First-principles data

[r2SCAN ΔSCF on r2SCAN+rVV10 geometries] bare (001) surface of monoclinic ZrO₂, surface Zr atom (bonded to 4 O, and to O of the adsorbate; 0.8 Å below the adsorbate-free surface's top heavy atom) beside reacted EtOH (split into C2H5O (on Zr) and H (on O)), surface coverage 0.93 nm⁻² (remark: its lab check passed, but had no case like this; the surface is metastable, as it has a lower form; its calibration, in a metal, may not carry over; other products may be lower; less sure for a transition metal in a compound): Zr 3d5/2 binding energy (referenced to the vacuum level of the adsorbate-free surface, calibrated to one measured line) = 186.89 eV